Relaxed structures from a DFT study of Co(CO)2(NO) adsorbed on Co/Si-terminated CoSi2(110)

They can include metastable forms and reference structures, such as a clean host or a free molecule. Learned potentials proposed many of the starting structures, and made any amorphous part.

A slab (C2Co31NO3Si60), relaxed in rev-vdW-DF2 with the first 54 atoms held:
97
Lattice="11.3475 0 0 -3.7825 10.6985 0 0 0 25" pbc="T T F"
Co 0 0 6
Si 6.935 0.446 6
Si 9.456 1.337 6
Co 5.043 1.783 6
Si 0.63 2.229 6
Si 3.152 3.12 6
Co -1.261 3.566 6
Si 5.674 4.012 6
Si 8.195 4.904 6
Co 3.783 5.349 6
Si -0.63 5.795 6
Si 1.891 6.687 6
Co -2.522 7.132 6
Si 4.413 7.578 6
Si 6.935 8.47 6
Co 2.522 8.915 6
Si -1.891 9.361 6
Si 0.63 10.253 6
Si 1.261 0.446 7.891
Co 8.195 0.892 7.891
Si 3.783 1.337 7.891
Si 6.304 2.229 7.891
Co 1.891 2.675 7.891
Si 8.826 3.12 7.891
Si 0 4.012 7.891
Co 6.935 4.458 7.891
Si 2.522 4.904 7.891
Si 5.043 5.795 7.891
Co 0.63 6.241 7.891
Si 7.565 6.687 7.891
Si -1.261 7.578 7.891
Co 5.674 8.024 7.891
Si 1.261 8.47 7.891
Si 3.782 9.361 7.891
Co -0.63 9.807 7.891
Si 6.304 10.253 7.891
Co 0 0 9.783
Si 6.935 0.446 9.783
Si 9.456 1.337 9.783
Co 5.043 1.783 9.783
Si 0.63 2.229 9.783
Si 3.152 3.12 9.783
Co -1.261 3.566 9.783
Si 5.674 4.012 9.783
Si 8.195 4.904 9.783
Co 3.783 5.349 9.783
Si -0.63 5.795 9.783
Si 1.891 6.687 9.783
Co -2.522 7.132 9.783
Si 4.413 7.578 9.783
Si 6.935 8.47 9.783
Co 2.522 8.915 9.783
Si -1.891 9.361 9.783
Si 0.63 10.253 9.783
Co 8.194 0.89 11.639
Co 1.887 2.687 11.639
Co 6.932 4.462 11.599
Co 5.696 8.011 11.61
Si 3.818 9.362 11.65
Si 1.258 0.459 11.689
Si 3.783 1.36 11.695
Si 6.32 2.242 11.662
Si 8.828 3.124 11.672
Si -0.01 4.003 11.691
Si 2.523 4.916 11.698
Si 5.032 5.794 11.706
Co 0.61 6.241 11.68
Si 7.578 6.674 11.716
Si -1.302 7.564 11.725
Si 1.278 8.469 11.71
Si 6.313 10.245 11.675
Co -0.62 9.809 11.759
Si 9.457 1.326 13.527
Co 5.102 1.886 13.51
Si 0.606 2.205 13.518
Si 3.166 3.137 13.509
Co 10.066 3.553 13.542
Si -0.639 5.762 13.549
Si 1.916 6.741 13.509
Co 2.655 8.923 13.504
Si 0.791 10.344 13.496
Co 7.539 10.667 13.54
Si 6.962 0.484 13.59
Si 5.722 4.093 13.566
Si 8.123 4.818 13.551
Co 3.779 5.375 13.578
Si 4.507 7.583 13.578
Si 6.877 8.454 13.568
Si -1.933 9.303 13.557
Co 8.696 7.049 13.698
N -0.916 9.165 15.034
O 0.229 9.947 15.094
Co -0.788 7.355 15.179
C 8.673 7.012 15.565
C 0.436 7.032 16.415
O 8.123 6.905 16.593
O 1.174 6.801 17.27
